Task: estimate the r²SCAN result for CsCl-type FeV.
Answer: magnetisation μ_0M 0.37 T and spin polarisation at the Fermi level 33 %
Measurements on FeV (Pm-3m) find a saturation moment per atom of 0.49 μB (CuZn type, 0 K, ordered state).

Task: estimate the r²SCAN+U result for Ce5Cl18Na3 in P-6, #174.
Answer: magnetisation μ_0M 0.054 T

Q: What does r²SCAN give for In2ScY2 in Immm, #71?
A: The magnetisation μ_0M is 0.10 T and the spin polarisation at the Fermi level is 53 %.

Task: estimate the r²SCAN result for GaRu3V2 in P4/mmm, #123.
Answer: magnetisation μ_0M 0.10 T and spin polarisation at the Fermi level 45 %